We ran GGA-PBEsol on the Al interstitial (Al<sub>i</sub>) in beta-Ga<sub>2</sub>O<sub>3</sub> in C2/m, monoclinic (charge +3) and found that its Al–O distance to the 2 nearest O neighbors is 1.80 Å, its Al–O bond-stretching stiffness for each of the 2 O atoms closest to Al is 10.9 eV/Å², its interatomic distance r(Al–O) to the 3rd closest O atom is 1.84 Å, its spring constant for stretching between aluminum and the 3rd closest oxygen atom is 8.5 eV/Å², its Al–O distance (4th nearest O atom) is 1.95 Å and its bond-stretching force constant k between Al and its 4th closest O atom is 2.4 eV/Å².